Computed values

## tetragonal Au5GaSb (P4/mmm)
r2SCAN results
per-atom electron population of the occupied Au(5d) states: 9.7
gold 5d band centre (filled states only, Fermi level at zero): -4.67 eV
per-atom electron population of the occupied Ga(4s) states: 1.5
gallium 4s band centre (filled states only, Fermi level at zero): -6.29 eV
per-atom electron population of the occupied Ga(4p) states: 2.4
gallium 4p band centre (filled states only, Fermi level at zero): -4.34 eV